1. trigonal YInTeO$_6$ in P$\bar{3}$1c, No. 163: r²SCAN EFG tensor eigenvalue V$_{zz}$ for Te 2.18 ×10²¹ V/m², η$_Q$(Te) 0.00, EFG tensor eigenvalue V$_{zz}$ for O 10.2 ×10²¹ V/m², η$_Q$(O) 0.77, unsigned quadrupole coupling constant (QCC) of O 6.33 MHz, highest O NQR frequency 1.74 MHz
2. tetragonal Ca$_3$MgZn$_4$ in P4/mmm, No. 123: r²SCAN EFG tensor eigenvalue V$_{zz}$ for Mg -0.10 ×10²¹ V/m², η$_Q$(Mg) 0.00, unsigned quadrupole coupling constant (QCC) of Mg 0.458 MHz, highest Mg NQR frequency 0.137 MHz
3. tetragonal LaNiRhAsP in P4/nmm, No. 129: r²SCAN EFG tensor eigenvalue V$_{zz}$ for La 0.05 ×10²¹ V/m², η$_Q$(La) 0.00, unsigned quadrupole coupling constant (QCC) of La 0.260 MHz, highest La NQR frequency 0.056 MHz, EFG tensor eigenvalue V$_{zz}$ for Ni -0.55 ×10²¹ V/m², η$_Q$(Ni) 0.00
4. orthorhombic NaPdUSe$_3$ in Cmcm, No. 63: r²SCAN EFG tensor eigenvalue V$_{zz}$ for Na 0.23 ×10²¹ V/m², η$_Q$(Na) 0.11, unsigned quadrupole coupling constant (QCC) of Na 0.583 MHz, highest Na NQR frequency 0.292 MHz
5. tetragonal Fe$_6$GaSi in P4/mmm, No. 123: r²SCAN EFG tensor eigenvalue V$_{zz}$ for Ga -1.45 ×10²¹ V/m², η$_Q$(Ga) 0.00, unsigned quadrupole coupling constant (QCC) of Ga 6.00 MHz, highest Ga NQR frequency 3.00 MHz, EFG tensor eigenvalue V$_{zz}$ for Si -0.24 ×10²¹ V/m², η$_Q$(Si) 0.00
6. orthorhombic LaY$_2$Se$_4$ in Cmcm, No. 63: r2SCAN+rVV10 EFG tensor eigenvalue V$_{zz}$ for La 12.8 ×10²¹ V/m², η$_Q$(La) 0.87, unsigned quadrupole coupling constant (QCC) of La 63.7 MHz, highest La NQR frequency 12.5 MHz, EFG tensor eigenvalue V$_{zz}$ for Y -1.00 ×10²¹ V/m², η$_Q$(Y) 0.08
7. tetragonal TiVRh$_6$ in P4/mmm, No. 123: r²SCAN EFG tensor eigenvalue V$_{zz}$ for Ti 0.15 ×10²¹ V/m², η$_Q$(Ti) 0.00, unsigned quadrupole coupling constant (QCC) of Ti 0.910 MHz, highest Ti NQR frequency 0.195 MHz, EFG tensor eigenvalue V$_{zz}$ for V -0.05 ×10²¹ V/m², η$_Q$(V) 0.00
8. monoclinic LiCaNp$_2$O$_8$ in Cm, No. 8: r2SCAN+U EFG tensor eigenvalue V$_{zz}$ for Li -0.046 ×10²¹ V/m², η$_Q$(Li) 0.74, unsigned quadrupole coupling constant (QCC) of Li 0.045 MHz, highest Li NQR frequency 0.024 MHz, EFG tensor eigenvalue V$_{zz}$ for Ca 2.20 ×10²¹ V/m², η$_Q$(Ca) 0.59
9. tetragonal ScPt$_2$Cu in I4/mmm, No. 139: r²SCAN EFG tensor eigenvalue V$_{zz}$ for Sc -2.54 ×10²¹ V/m², η$_Q$(Sc) 0.00, unsigned quadrupole coupling constant (QCC) of Sc 13.5 MHz, highest Sc NQR frequency 2.90 MHz, EFG tensor eigenvalue V$_{zz}$ for Cu -4.77 ×10²¹ V/m², η$_Q$(Cu) 0.00
10. orthorhombic Ca$_3$Pd$_3$Cu in Cmcm, No. 63: r²SCAN EFG tensor eigenvalue V$_{zz}$ for Cu 4.96 ×10²¹ V/m², η$_Q$(Cu) 0.63, unsigned quadrupole coupling constant (QCC) of Cu 26.4 MHz, highest Cu NQR frequency 14.0 MHz
11. orthorhombic YNi$_5$As$_2$ in Immm, No. 71: r²SCAN EFG tensor eigenvalue V$_{zz}$ for Y 4.25 ×10²¹ V/m², η$_Q$(Y) 0.17, EFG tensor eigenvalue V$_{zz}$ for As 4.54 ×10²¹ V/m², η$_Q$(As) 0.32, unsigned quadrupole coupling constant (QCC) of As 34.1 MHz, highest As NQR frequency 17.4 MHz
12. monoclinic copper oxyselenite: r²SCAN EFG tensor eigenvalue V$_{zz}$ for Se -37.1 ×10²¹ V/m², η$_Q$(Se) 0.10